{"formula": "GaF₃ (amorphous)", "case": "ligand transfer F* + TiCl4 → Cl* + TiFCl3, which hands Cl to a top Ga atom (originally bonded to 5 F), 1.39 nm² surface cell", "xc": "ωB97M-V//r2SCAN+rVV10", "remark": "r2SCAN+rVV10 missed its lab check on barriers; a higher saddle may lie on the way; a lower path may exist; one site of one small amorphous model; the barrier may be largely the molecule's release from another site; the saddle may be that of another motion", "transition state energy with respect to the separated reactants [eV]": -1.13, "reverse barrier height referenced to the adsorbed products [eV]": 0.06}
{"formula": "Si₀.₅Ge₀.₅(100)-(2×1), with one F on each dimer atom", "case": "etch step (*Ge)(*Si)(*SiF)GeF + F(g) → (*Ge)(*Si)GeF2 + *SiF• (F• breaking the Ge-Si dimer bond, from the Ge side), at a site where one Ge atom starts bonded to F at 1.74, Si at 2.40, Si at 2.47, Ge at 2.44 Å, 1.22 nm² cell", "xc": "HSE06-D3(BJ)//r2SCAN+rVV10 with a ωB97M-V cluster correction", "remark": "r2SCAN+rVV10 missed its lab check on barriers; a barrierless path may exist; a lower path may exist; any barrier to the etchant's arrival is left out; its electronic state is in doubt; one random arrangement of the alloy; semilocal DFT tends to lower or remove radicals' barriers; the saddle covers only a later part of the step", "transition state energy with respect to the separated reactants [eV]": -2.48}
{"formula": "hydroxylated rutile-SnO₂(110) carrying 4.7 terminal OH nm⁻² and 4.7 bridging OH nm⁻²", "case": "reaction O-H* + SnMe(NMe2)3 → O-Sn(NMe2)3* + CH4 (first ligand exchange), 1.29 nm² surface cell", "xc": "HSE06-D3(BJ)//r2SCAN+rVV10", "remark": "r2SCAN+rVV10 missed its lab check on barriers; a barrierless path may exist; a lower path may exist; sensitive to the slab's thickness", "ETS relative to separated reactants [eV]": 0.38}
{"formula": "H-containing amorphous SiOCN (11 at.% H, simulated as Si₄₀O₄₀N₁₈C₁₀H₁₄)", "case": "reaction Si-C + HCl → Si-Cl + H-C of one molecule with one Si-C bond, at one 1.98 Å bond picked for a low product, with the attacked Si bonded to 2 O, 1 N and 1 C, and the leaving C to 2 H and 2 Si at angles of 97°, 109° and 140° to the bond", "xc": "PBE0-D3(BJ) on r2SCAN+rVV10 geometries", "remark": "barely checked against measurements; the glass is a bond-switching model; other bonds change too; probably about 0.2 eV too low, to judge by coupled cluster on molecules", "reaction barrier measured from the free molecule and the empty glass [eV]": 1.27, "Ea (from the molecule's lowest state next to the bond) [eV]": 1.84}
{"formula": "HfSiO₄ in the amorphous state", "case": "reaction Hf-O + CH3OH → Hf-OCH3 + H-O of one molecule with one Hf-O bond, average of 3 typical bonds", "xc": "rev-vdW-DF2 on r2SCAN+rVV10 geometries", "remark": "barely checked against measurements; a learned potential made the glass; probably about 0.2 eV too low, to judge by coupled cluster on molecules; the search is unsure in glasses with a metal; at some sites the attacked bond doesn't fully break", "reaction barrier measured from the free molecule and the empty glass [eV]": 1.55}
{"formula": "hydrogenated a-SiCN containing 21 atom % H (Si₄₆N₃₂C₂₆H₂₈ supercell)", "case": "reaction Si-H + HCl → Si-Cl + H2 of one molecule with one Si-H bond, for one representative 1.5 Å bond, attacked Si with Si–H 1.50 Å and Si–C 1.82, 1.84 and 1.88 Å, leaving H bonded to 1 Si", "xc": "r2SCAN on r2SCAN+rVV10 geometries", "remark": "barely checked against measurements; the glass is a bond-switching model; other bonds change too; this glass's gap and easiest reactions may be those of defects; probably about 0.2 eV too low, to judge by coupled cluster on molecules", "reaction barrier measured from the free molecule and the empty glass [eV]": 1.62, "Ea (from the molecule's lowest state next to the bond) [eV]": 0.56}
{"formula": "Si₄₀O₇₀ model of amorphous SiOₓ with x = 1.75", "case": "reaction Si-O + HCl → Si-Cl + H-O of one molecule with one Si-O bond, single bond of length 1.65 Å chosen for a low saddle-point energy, nearest neighbours 3 O and 1 Si for the attacked Si and 2 Si for the leaving O, angle at the latter 146°", "xc": "r2SCAN on r2SCAN+rVV10 geometries", "remark": "barely checked against measurements; the glass is a bond-switching model; probably about 0.2 eV too low, to judge by coupled cluster on molecules", "reaction barrier measured from the free molecule and the empty glass [eV]": 1.10, "Ea (from the molecule's lowest state next to the bond) [eV]": 1.32}
{"formula": "I-terminated Ge(100)-(2×1), one I per dimer atom", "case": "etch step (*Ge)2(*GeI)GeI + I(g) → (*Ge)2GeI2 + *GeI• (I• breaking the Ge-Ge dimer bond), 1.28 nm² surface cell", "xc": "r2SCAN+rVV10", "remark": "this method missed its lab check on barriers; a barrierless path may exist; its electronic state is in doubt; semilocal DFT tends to lower or remove radicals' barriers; without the halogen atom's spin-orbit coupling", "transition state energy with respect to the separated reactants [eV]": 0.21}
{"formula": "fluorinated (111)-oriented slab of bixbyite In₂O₃ with 3.4 × 10¹⁴ fluorine atoms per cm²", "case": "ligand transfer F* + Al(C2H5)3 → C2H5* + AlF(C2H5)2, which hands C2H5 to a top In atom (originally bonded to 3 O and 3 F), 1.78 nm² surface cell", "xc": "HSE06-D3(BJ)//r2SCAN+rVV10", "remark": "r2SCAN+rVV10 missed its lab check on barriers; a higher saddle may lie on the way; a lower path may exist; the barrier may be largely the molecule's release from another site", "transition state energy with respect to the separated reactants [eV]": -0.70, "reverse barrier height referenced to the adsorbed products [eV]": 2.19}
{"formula": "hydroxylated α-Al₂O₃(0001) with 15.3 bridging OH/nm²", "case": "reaction O-AlMe2* + O3 → O-AlMe(CH2-OOOH)* (oxidant's insertion; following O-H* + AlMe3 → O-AlMe2* + CH4; the grafted Al is bonded to one O and one OH of the surface), 1.37 nm² surface cell", "xc": "rev-vdW-DF2//r2SCAN+rVV10", "remark": "not checked against measurements; a higher saddle may lie on the way; one determinant describes ozone poorly", "ETS relative to separated reactants [eV]": 0.23}
{"formula": "CaMgSi₂O₆ in the amorphous state", "case": "reaction Ca-O + H2 → Ca-H + H-O of one molecule with one Ca-O bond, one representative 2.33 Å Ca–O bond, attacked Ca bonded to 8 O, leaving O bonded to 1 Si, 1 Mg and 2 Ca at 84°, 91° and 140° to the bond", "xc": "r2SCAN on r2SCAN+rVV10 geometries", "remark": "barely checked against measurements; a learned potential made the glass; other bonds change too; probably about 0.2 eV too low, to judge by coupled cluster on molecules; the search is unsure in glasses with a metal", "reaction barrier measured from the free molecule and the empty glass [eV]": 2.16}
{"formula": "Si₃₂C₁₆O₄₈H₃₂ model of organosilicate glass (SiCOH) in which one bridge in four is CH₂", "case": "reaction Si-O + CH3OH → Si-OCH3 + H-O of one molecule with one Si-O bond, lowest obtained in a survey of bonds of the same type", "xc": "rev-vdW-DF2 on r2SCAN+rVV10 geometries", "remark": "barely checked against measurements; the glass is a bond-switching model; probably about 0.2 eV too low, to judge by coupled cluster on molecules", "reaction barrier measured from the free molecule and the empty glass [eV]": 0.73}
{"formula": "Si₂N₂O in the amorphous state", "case": "reaction Si-N + H2S → Si-SH + H-N of one molecule with one Si-N bond, one representative 1.75 Å bond, attacked Si coordinated by 1 O and 3 N, leaving N by 3 Si at 87° and 134° to that bond", "xc": "r2SCAN on r2SCAN+rVV10 geometries", "remark": "barely checked against measurements; a learned potential made the glass; probably about 0.2 eV too low, to judge by coupled cluster on molecules; the attacked bond doesn't fully break", "reaction barrier measured from the free molecule and the empty glass [eV]": 4.18, "Ea (from the molecule's lowest state next to the bond) [eV]": 3.70}
{"formula": "AlN in the amorphous state", "case": "reaction Al-N + CH3OH → Al-OCH3 + H-N of one molecule with one Al-N bond, at one 1.9 Å bond picked for a low transition state, with the attacked Al bonded to 4 N, and the leaving N to 5 Al at angles of 85°, 96°, 104° and 133° to the bond", "xc": "r2SCAN+rVV10", "remark": "barely checked against measurements; a learned potential made the glass; other bonds change too; probably about 0.2 eV too low, to judge by coupled cluster on molecules; the search is unsure in glasses with a metal; the attacked bond doesn't fully break", "reaction barrier measured from the free molecule and the empty glass [eV]": 2.71}
{"formula": "Ta₃N₅ in the amorphous state", "case": "reaction Ta-N + H2 → Ta-H + H-N of one molecule with one Ta-N bond, one representative scissile bond (2.15 Å), attacked Ta centre bound to 6 N, leaving-group N bound to 4 Ta at 77°, 103° and 163° to the scissile bond", "xc": "r2SCAN+rVV10", "remark": "barely checked against measurements; a learned potential made the glass; probably about 0.2 eV too low, to judge by coupled cluster on molecules; the search is unsure in glasses with a metal; the attacked bond doesn't fully break", "reaction barrier measured from the free molecule and the empty glass [eV]": 1.77}
{"formula": "organosilicate glass (SiCOH) with one methyl group to each Si (modelled as Si22C22O33H66)", "case": "reaction Si-CH3 + HBr → Si-Br + CH4 of one molecule with one Si-CH3 bond, at one 1.85 Å bond picked for a low product, with the attacked Si bonded to 2 O and 2 C, and the leaving C to 3 H and 1 Si at angles of 111°, 111° and 112° to the bond", "xc": "rev-vdW-DF2 on r2SCAN+rVV10 geometries", "remark": "barely checked against measurements; the glass is a bond-switching model; probably about 0.2 eV too low, to judge by coupled cluster on molecules", "reaction barrier measured from the free molecule and the empty glass [eV]": 1.10, "Ea (from the molecule's lowest state next to the bond) [eV]": 1.40}